Simulation summary

According to PBEsol, Cs2RbK3TeS2Se3 (space group P1) has a hole conductivity effective mass (directional harmonic mean) of 2.627 m0, a Hill shear modulus of 6.97 GPa, a VRH-averaged elastic modulus E of 18.15 GPa, a maximum zone-centre vibrational frequency of the computational cell of 366.1 cm^-1, a formation energy referenced to the R3 phases of Rb3K3TeS2Se3 and Cs3K3TeS2Se3 of 1.305 meV/atom and a polycrystalline Poisson's ratio ν (Hill average) of 0.303.